wurtzite GaN in P63mc, interstitial F next to interstitial H, charge 0, Cs symmetry, local vibrational mode: the 3rd highest of 8, a bend or wag of H across its bond to N / PBEsol at r²SCAN's lattice (remark: may lie within the host's longitudinal optical band) / harmonic frequency 754 cm-1
sinoite (N$_{2}$OSi$_{2}$), copper on the silicon site (Cu$_{Si}$), charge 0, spin 3/2, about C1 symmetry, nucleus: Si with 1 O at 1.62 Å and 3 N at 1.71 to 1.73 Å, 3.16 Å from the atom with the most spin / HSE06 hybrid DFT (remark: the isotropic part lacks core polarization) / ²⁹Si Fermi contact term 6.92 MHz / ²⁹Si anisotropic HFCC A$_{aniso}$ (A∥ = A$_{iso}$ + 2A_aniso) -0.34 MHz
Si$_{2}$Ti in Fddd, magnesium hopping between interstitial positions, c > b > a / PBEsol on r²SCAN geometries (remark: not checked against measurements; a lower, disordered structure isn't counted) / diffusion barrier along [101] 0.51 eV / migration energy for three-dimensional diffusion 0.97 eV / highest saddle-point energy along the Mg diffusion path relative to bulk Mg 4.54 eV / energy of the true interstitial relative to the lowest-energy configuration, in which it occupies a host site 0.42 eV / diffusion barrier between interstitial sites, excluding paths that rest on a host atom's site 0.92 eV
conversion of adsorbed Ti(NH)I$_{2}$ and adsorbed hydrogen into adsorbed Ti(NH)I and adsorbed HI on N/Ti-terminated TiN(100) / rev-vdW-DF2 (remark: this method missed its lab check; only an estimate, as no saddle converged; the top lies below the separated reactants or products) / barrier height from the separately adsorbed reactants 2.00 eV